Computed values

According to PW91, β-iron monoboride in Pnma, orthorhombic (spins alternating (010) planes) has a magnetic moment of 0.00 μB/atom. As measured, FeB (FeB type, Pnma) has a saturation moment per atom of 0.56 μB (bulk magnetic measurements). At the HSE06@PBE level, La2TaAsO8 in Cm shows a calculated band gap of 3.97 eV. According to LDA, ordered W₀.₅Mo₀.₅Se₂ in Pmma, orthorhombic (remark: doubtful) has an electron effective mass of 0.67 m_e. At the PBE level, ZnCdSc4Se8 in C2 (on the lattice of ZnCdIn4Se8) shows an electron effective mass of 1.40 m_e.